First-principles data

Crystal & Symmetry & System & Method & Result \\
\hline
orthorhombic Zn$_{2}$Ge$_{3}$O$_{8}$ & Pmn2$_{1}$ & (210)-oriented surface & r2SCAN & surface energy 1.23 J/m2 \\
rhombohedral Co$_{5}$Au$_{2}$Al$_{6}$ intermetallic & R$\bar{3}$m & - & r2SCAN & energy of formation -0.42 eV/atom \\
monoclinic Y$_{3}$SbTe$_{6}$ & C2/m & - & HSE06 & theoretical least direct gap 2.00 eV; theoretical band gap with spin-orbit coupling 1.47 eV \\
hexagonal CsHf$_{3}$ZrN$_{5}$ (cesium hafnium zirconium nitride) & P6$_{3}$mc & - & r²SCAN+rVV10 & energy of formation -1.74 eV/atom \\